Computed values

H_i in amorphous InGaZnO₄ with a low mass density of 4.75 g/cm³, +1 charge state, Ga–OH–Zn hydroxyl, d(Ga–O) = 1.93 Å, d(Zn–O) = 2.18 Å, d(H···O) = 2.16 Å to the next O by DFT-r2SCAN (remark: a learned potential made the glass; this method's wavenumbers just missed their lab check) -> harmonic O-H stretch wavenumber 3566 cm-1, O-H bond length 0.975 Å, Bader charge of H 0.58 e